Calculated properties

formula; space group; functional; mean free path of conduction electrons at 300 K with the r2SCAN meta-GGA [nm]
ScZrN₂; P4/mmm; phonons alone in r2SCAN, at 300 K; 10.7
RbAg₂Au₃; Cmmm; phonons alone in r2SCAN, at 300 K; 16.2
L21 Ni₂TaAl; -; phonons alone in r2SCAN, at 300 K; 2.2
ZrTi₂B₄C; R-3m; phonons alone in r2SCAN, at 300 K; 41.5
CoRhSi₄; I4₁/amd; phonons alone in r2SCAN, at 300 K; 6.6
ErHg₂In; Fm-3m; phonons alone in r2SCAN, at 300 K; 9.1
Mg2Ni9Ge7; P-3m1; phonons alone in r2SCAN, at 300 K; 6.2
HoCo₂B₂; I4/mmm; phonons alone in r2SCAN, at 300 K; 12.2
CsPt9AgGeSb2; Amm2; phonons alone in r2SCAN, at 300 K; 6.8
TiP-type HfAs; -; phonons alone in r2SCAN, at 300 K; 7.8
Ti₈C₆N; Fm-3m; phonons alone in r2SCAN, at 300 K; 7.8
MgZr₂; R-3m; phonons alone in r2SCAN, at 300 K; 4.1
ScZr₂B₄C; R-3m; phonons alone in r2SCAN, at 300 K; 16.9
TbNiGeH₂; P6₃/mmc; phonons alone in r2SCAN, at 300 K; 11.3
Nd₂BiO; P4/nmm; phonons alone in r2SCAN, at 300 K; 5.1
Na₃BaTa₄O₁₂; Im-3; phonons alone in r2SCAN, at 300 K; 11.2